[rev-vdW-DF2] AlHCl₂* dissociating to AlHCl* + Cl* on Al/Cu-terminated θ-CuAl₂(101): stretched Al-Cl bond length in the TS geometry (bond breaking) = 3.15 Å, modulus of the imaginary harmonic frequency of the transition structure on a rigid slab = 67 cm^-1, net QTAIM charge on the adsorbate in the transition state = -0.34 e, zero-point vibrational energy correction to the forward reaction barrier = -0.03 eV